DFT results

Calculations on Sm3Bi5 (I4/mmm) with the free ion's multiplets yield an effective magnetic moment of the free f ion at 300 K of 1.6 μB.
Calculations on La3EuO4Se2 (P3m1, no. 156) with the free ion's multiplets yield an effective magnetic moment of the free f ion at 300 K of 3.1 μB.
Calculations on K4Li2Pr4Bi5 (P-3m1, no. 164) with the free ion's multiplets yield an effective magnetic moment of the free f ion at 300 K of 3.6 μB.
With the free ion's multiplets, we obtain for NaEuTi2O6 (Cm, no. 8) an effective magnetic moment of the free f ion at 300 K of 3.1 μB.
With the free ion's multiplets, we obtain for Yb4Bi3 (I-43d, no. 220) an effective magnetic moment of the free f ion at 300 K of 0.00 μB.
Calculations on Sm3MgC (Pm-3m, no. 221) with the free ion's multiplets yield an effective magnetic moment of the free f ion at 300 K of 1.6 μB.
Calculations on BaEu2PdO5 (P4/mbm, no. 127) with the free ion's multiplets yield an effective magnetic moment of the free f ion at 300 K of 3.1 μB.
With the free ion's multiplets, we obtain for EuZnGaO4 (R3m) an effective magnetic moment of the free f ion at 300 K of 3.1 μB.